crystal & case & method & remark & minimum Co-Co interatomic distance in the cluster [Å] & shortest distance to a surface O atom [Å] & Bader charge transfer from the cluster to the support (positive when the cluster loses electrons) [e] & sum of the Hirshfeld spin moments of the cluster atoms [Bohr magnetons] & adhesion energy relative to the free cluster frozen in its supported geometry (positive = bound) [eV] \\
\hline
a 5-atom Co cluster on bare monoclinic ZrO2(-111) & lowest flat-lying form & r2SCAN+rVV10 & the flat form isn't level & 2.24 & 1.90 & 0.51 & 11.0 & 6.32 \\